Simulation summary

We ran revTPSS on a neutral Sb vacancy (next to 4 Al) in In3Al3As4Sb2 (Cm) (36-atom cell, from the pure elements) (remark: doubtful: it includes the strain energy of another functional's geometry) and found that its ΔEf is 2.98 eV.
We ran GAM on a neutral C interstitial defect (C(i)) in ZrCd3 (Pm-3m, No. 221) (32-atom cell, Cd-rich) (remark: doubtful: it includes the strain energy of another functional's geometry) and found that its ΔEf is 1.87 eV.
When EuSeS (Cm) is calculated with PBEsol, the D_calc is 6.016 g/cm³, the ⟨dNN⟩ is 2.607 Å, the cell length a is 13.89 Å, the cell length b is 4.065 Å, the c lattice constant is 5.588 Å and the angle β between the conventional lattice vectors a and c is 113.0 deg.
We ran PBEsol on the (110) surface of IrRhZnSi (F-43m) (10.4 Å film) and found that its γ_surf is 1.45 J/m^2.
We ran PET-OMat-S (machine-learned potential) on Al substituting for Ni (site 2 of 2) in TiWNi2Si2 (P21/m) (1 in 8) and found that its ΔE_sub is 1.05 eV.
We ran r2SCAN on a neutral Y vacancy (V(Y)) (site 3 of 3) in Y6ScAlN8 (R-3m, No. 166) (48-atom cell) and found that its average outward displacement of the defect's nearest neighbors is 0.163 Å and its largest atomic shift in the host crystal is 0.323 Å.
We ran HSE06 on the (010) surface of Ag2CuAl2 (Imm2, No. 44) (3.8 Å film) and found that its calculated energy gap is 0.00 eV.
We ran HSE06 on the (110) surface of Au7Ag2In2 (C2/m, No. 12) (18.6 Å film) and found that its calculated energy gap is 0.00 eV.